DFT results

* ordered ZnGe0.5Si0.5N2 in I-4, tetragonal, temperature: 300, carriers: electrons, doping: 19: DFT-r2SCAN longitudinal elastic constant c_l (input to AMSET) 355 GPa
* PSb in Pnma, orthorhombic, temperature: 600, bands: hse06, carriers: electrons, doping: 19: strained cells' stresses (r2SCAN+rVV10) longitudinal elastic constant c_l (input to AMSET) 62 GPa
* Cu2O3 (copper oxide) in Fdd2, orthorhombic, temperature: 900, bands: hse06, carriers: electrons, doping: 19: strained cells' stresses (r2SCAN) longitudinal elastic constant c_l (input to AMSET) 193 GPa
* TiRuTe (titanium ruthenium telluride) in F-43m, cubic, temperature: 300, bands: hse06, carriers: holes, doping: 19: strained cells' stresses (r2SCAN) longitudinal elastic constant c_l (input to AMSET) 238 GPa
* Ba3SnS (barium tin sulfide) in Pnma, orthorhombic, temperature: 600, bands: hse06, carriers: holes, doping: 19: strained cells' stresses (r2SCAN+rVV10) longitudinal elastic constant c_l (input to AMSET) 49 GPa
* Ga2Te5 (gallium telluride) in C2/m, monoclinic, temperature: 600, bands: hse06, carriers: holes, doping: 19: strained cells' stresses (r2SCAN+rVV10) longitudinal elastic constant c_l (input to AMSET) 40 GPa
* intermetallic Rb2TlGaSn4 in Cc, monoclinic, temperature: 600, bands: hse06, carriers: holes, doping: 19: strained cells' stresses (r2SCAN) longitudinal elastic constant c_l (input to AMSET) 61 GPa
* BiGe2ScTe6 in R3, rhombohedral, temperature: 600, bands: hse06, carriers: electrons, doping: 19: strained cells' stresses (r2SCAN+rVV10) longitudinal elastic constant c_l (input to AMSET) 46 GPa
* ordered BeSnAs1.5P0.5 in C2, monoclinic: strained cells' stresses (r2SCAN) longitudinal elastic constant c_l (input to AMSET) 135 GPa
* Ge2Te3 in R-3, rhombohedral, temperature: 600, bands: hse06, carriers: electrons, doping: 19: strained cells' stresses (r2SCAN+rVV10) longitudinal elastic constant c_l (input to AMSET) 31 GPa
* CuCdAuSiTe4 in I-4, temperature: 600, bands: hse06, carriers: electrons, doping: 19: strained cells' stresses (r2SCAN+rVV10) longitudinal elastic constant c_l (input to AMSET) 83 GPa
* BrCaSbZn in P-3m1, trigonal, temperature: 900, bands: hse06, carriers: electrons, doping: 19: strained cells' stresses (r2SCAN) longitudinal elastic constant c_l (input to AMSET) 34 GPa
* La2MoO6 in I41/acd: strained cells' stresses (r2SCAN) longitudinal elastic constant c_l (input to AMSET) 168 GPa
* CsGa5Te8 (cesium gallium telluride) in I-4m2, tetragonal, temperature: 600, bands: hse06, carriers: holes, doping: 19: strained cells' stresses (r2SCAN+rVV10) longitudinal elastic constant c_l (input to AMSET) 46 GPa
* chalcopyrite AgGaTe2, temperature: 600, bands: hse06, carriers: electrons, doping: 19: strained cells' stresses (r2SCAN+rVV10) longitudinal elastic constant c_l (input to AMSET) 73 GPa
* intermetallic Ca2Pb in Pnma, orthorhombic, temperature: 600, bands: hse06, carriers: electrons, doping: 19: strained cells' stresses (r2SCAN) longitudinal elastic constant c_l (input to AMSET) 55 GPa
* TlBiS4 in P4/nbm, temperature: 900, bands: hse06, carriers: electrons, doping: 19: strained cells' stresses (r2SCAN+rVV10) longitudinal elastic constant c_l (input to AMSET) 77 GPa
* BaLi2Se4Si in I-42m, tetragonal, temperature: 300, bands: hse06, carriers: holes, doping: 19: strained cells' stresses (r2SCAN+rVV10) longitudinal elastic constant c_l (input to AMSET) 67 GPa
* ordered PbAs0.25P0.75 in R-3, rhombohedral: strained cells' stresses (r2SCAN+rVV10) longitudinal elastic constant c_l (input to AMSET) 31 GPa
* MgSb2 (magnesium antimonide) in I4_122, tetragonal, temperature: 600, bands: hse06, carriers: electrons, doping: 19: strained cells' stresses (r2SCAN+rVV10) longitudinal elastic constant c_l (input to AMSET) 53 GPa
* SnS (tin sulfide) in P2_13, cubic, temperature: 300, bands: hse06, carriers: holes, doping: 19: strained cells' stresses (r2SCAN+rVV10) longitudinal elastic constant c_l (input to AMSET) 52 GPa
* GeSbTe4Y in Pnma, orthorhombic, temperature: 900, bands: hse06, carriers: holes, doping: 19: strained cells' stresses (r2SCAN) longitudinal elastic constant c_l (input to AMSET) 41 GPa
* intermetallic LiTiPdIn in F-43m, cubic, temperature: 600, bands: hse06, carriers: holes, doping: 19: strained cells' stresses (r2SCAN) longitudinal elastic constant c_l (input to AMSET) 191 GPa
* BiS2 in C2/m: strained cells' stresses (r2SCAN+rVV10) longitudinal elastic constant c_l (input to AMSET) 65 GPa